Calculated properties

r2SCAN+rVV10, for the best-conducting or the mean polarisation gives tetragonal ThSbSe (space group #129) (remark: above a zero of ε1 at 1.95 eV that is too damped to count) a lowest plasmon excitation energy (polarization-averaged or polarized along the best-conducting direction) of 16.32 eV.
r2SCAN, for the best-conducting or the mean polarisation gives cubic barium digermanide (BaGe2) (space group #227) a lowest plasmon excitation energy (polarization-averaged or polarized along the best-conducting direction) of 12.34 eV.
PBEsol, for the best-conducting or the mean polarisation gives Mg3Ge (space group Fm-3m) (wavelength: 250, thickness: 10) a lowest plasmon excitation energy (polarization-averaged or polarized along the best-conducting direction) of 12.71 eV.
r2SCAN, for the best-conducting or the mean polarisation predicts that rhombohedral BaSn4P5 (space group #166) has a lowest plasmon excitation energy (polarization-averaged or polarized along the best-conducting direction) of 13.86 eV.
r2SCAN, for the best-conducting or the mean polarisation gives rhombohedral Ti2PTe2 (space group #166) (remark: above a zero of ε1 at 0.94 eV that is too damped to count) a lowest plasmon excitation energy (polarization-averaged or polarized along the best-conducting direction) of 18.30 eV.
r2SCAN, for the best-conducting or the mean polarisation gives orthorhombic Ca2Pd (space group #62) a lowest plasmon excitation energy (polarization-averaged or polarized along the best-conducting direction) of 9.16 eV.
r2SCAN, for the best-conducting or the mean polarisation gives cubic sodium tungsten bronze (NaWO3) a lowest plasmon excitation energy (polarization-averaged or polarized along the best-conducting direction) of 2.58 eV.
PBEsol, for the best-conducting or the mean polarisation gives cubic InWO3 (space group #221) (wavelength: 633, thickness: 10) (remark: above a zero of ε1 at 1.56 eV that is too damped to count) a lowest plasmon excitation energy (polarization-averaged or polarized along the best-conducting direction) of 12.18 eV.
PBEsol, for the best-conducting or the mean polarisation gives trigonal PdPt2Ga6 (space group #164) (wavelength: 633, thickness: 10) a lowest plasmon excitation energy (polarization-averaged or polarized along the best-conducting direction) of 14.51 eV.
r2SCAN, for the best-conducting or the mean polarisation gives orthorhombic YPdGa2 (space group #63) a lowest plasmon excitation energy (polarization-averaged or polarized along the best-conducting direction) of 13.89 eV.
PBEsol, for the best-conducting or the mean polarisation predicts that tetragonal BaGaAl3 (space group #107) (wavelength: 250, thickness: 10) (remark: above a zero of ε1 at 1.19 eV that is too damped to count) has a lowest plasmon excitation energy (polarization-averaged or polarized along the best-conducting direction) of 11.71 eV.
r2SCAN, for the best-conducting or the mean polarisation gives PdTl (space group P63/mmc) a lowest plasmon excitation energy (polarization-averaged or polarized along the best-conducting direction) of 8.32 eV.